Calculated properties

amorphous InGaZnO4 (a-InGaZnO4), Zn atom (bonded to 4 O; 3.64 Å from the defect) at interstitial H (charge -1; as a hydroxyl; nearest metals Zn at 2.3 Å, Zn at 2.5 Å, Zn at 2.6 Å, In at 2.7 Å and Ga at 3.3 Å); r2SCAN (remark: such values missed their lab check; a learned potential made the glass; it may ionize in a larger cell; metals trap two of the electrons, and in HSE06 such forms are almost never as stable as charge +1); ⁶⁷Zn quadrupolar coupling constant C_Q 16.8 MHz; quadrupole asymmetry parameter η 0.09